Simulation summary

Q: What does HSE06 (partly with r²SCAN force constants) + T-matrix and Boltzmann transport give for C at an interstitial site in beta-silicon nitride (-2 charge state, 1 × 10²⁰ defects per cm³, excluding scattering by free carriers, isotropic average) (remark: the same calculation in r2SCAN missed its lab check on dopants that give free carriers; the defect's scattering is probably a little low; this method makes the pure crystal's conductivity far too high)?
A: The lattice thermal conductivity κL at 300 K with the defect modeled as a massless force-constant perturbation is 89.7 W m⁻¹ K⁻¹.

Q: What does HSE06 (partly with r²SCAN force constants) + T-matrix and Boltzmann transport give for Na at an interstitial site in zinc oxide (ZnO) (+1 charge state, 1 × 10²⁰ defects per cm³, excluding scattering by free carriers, isotropic average) (remark: the same calculation in r2SCAN missed its lab check on dopants that give free carriers; the defect's scattering is probably a little low)?
A: The κL (300 K, boundary MFP 20 nm) is 8.71 W m⁻¹ K⁻¹, the κL (300 K, boundary MFP 100 nm) is 15.9 W m⁻¹ K⁻¹ and the κL (300 K, boundary MFP 1000 nm) is 27.0 W m⁻¹ K⁻¹.

Task: estimate the r²SCAN + T-matrix and Boltzmann transport result for Pt at an interstitial site in 4H-silicon carbide [P6_3mc, no. 186] (4H phase, neutral defect, orientational average) (remark: this method missed its lab check; rough, as it's largely extrapolated to long waves).
Answer: lattice thermal conductivity at 300 K for a defect concentration of 1 × 10²¹ cm⁻³ 26.0 W m⁻¹ K⁻¹

Q: What does PBEsol (partly with r²SCAN force constants) + T-matrix and Boltzmann transport give for a Ca-for-In substitution in bixbyite indium oxide (indium site of C2 point symmetry, charge q = +1, scattering from mobile carriers omitted, [defect] = 1 × 10²⁶ m⁻³) (remark: the same calculation in r2SCAN missed its lab check on dopants that give free carriers)?
A: The κL (300 K, defect mass perturbation only) is 12.4 W m⁻¹ K⁻¹.